clean TiN (100) facet, bis(ethylcyclopentadienyl)ruthenium adsorbed on a full inhibitor layer of benzenethiol (bound by PhSH → C6H5S* + ½ H2; 2.8 per nm²), less one molecule per cell,, cell footprint 1.78 nm²
functional: transition-state theory on optB88-vdW//r2SCAN+rVV10
remark: not checked against measurements; its electronic state is in doubt; with estimated vibrations
Arrhenius activation energy E$_a$,des for desorption of the intact molecule, T = 250 °C: 0.96 eV
log10 of the rate coefficient for molecular desorption in s⁻¹ at 150 °C: 6.7
log10 of the rate coefficient for molecular desorption in s⁻¹ at 250 °C: 9.0
log10 of the rate coefficient for molecular desorption in s⁻¹ at 350 °C: 10.4

OH-terminated amorphous Al$_2$O$_3$ (7.2 OH nm⁻²), butylamine adsorbed, cell footprint 1.11 nm²
functional: transition-state theory on ωB97M-V//r2SCAN+rVV10
remark: not checked against measurements; one patch of a glass that a learned potential made; the slab has a lower form
Arrhenius activation energy E$_a$,des for desorption of the intact molecule, T = 250 °C: 1.59 eV
log10 of the rate coefficient for molecular desorption in s⁻¹ at 150 °C: -0.7
log10 of the rate coefficient for molecular desorption in s⁻¹ at 250 °C: 2.9
log10 of the rate coefficient for molecular desorption in s⁻¹ at 350 °C: 5.4
log10 of the rate coefficient for molecular desorption in s⁻¹ at 450 °C: 7.1

bare Mo(110), MoCl5 adsorbed on a full inhibitor layer of acetic acid (bound by AcOH → C2H3O* + O* + ½ H2; 3.9 per nm²), less one molecule per cell,, 1.54 nm² cell
functional: transition-state theory on optB88-vdW//r2SCAN+rVV10
remark: not checked against measurements; with estimated vibrations
Arrhenius activation energy E$_a$,des for desorption of the intact molecule, T = 400 °C: 3.13 eV
log10 of the rate coefficient for molecular desorption in s⁻¹ at 250 °C: -12.2
log10 of the rate coefficient for molecular desorption in s⁻¹ at 400 °C: -5.4
log10 of the rate coefficient for molecular desorption in s⁻¹ at 550 °C: -1.1

methylated amorphous SiO2 (a model of SiOCH), with 2.8 Si-CH3 and 1.4 OH per nm², bis(ethylcyclopentadienyl)ruthenium adsorbed on a full inhibitor layer of (dimethylamino)trimethylsilane (bound by SiMe3(NMe2) + H* → SiC3H9* + C2H7N; 0.7 per nm²), 1.45 nm² cell
functional: transition-state theory on HSE06-D3(BJ)//r2SCAN+rVV10
remark: not checked against measurements; one patch of a glass that a learned potential made; the slab may have a lower form; with estimated vibrations
Arrhenius activation energy E$_a$,des for desorption of the intact molecule, T = 250 °C: 0.71 eV
log10 of the rate coefficient for molecular desorption in s⁻¹ at 150 °C: 9.7
log10 of the rate coefficient for molecular desorption in s⁻¹ at 250 °C: 11.4
log10 of the rate coefficient for molecular desorption in s⁻¹ at 350 °C: 12.5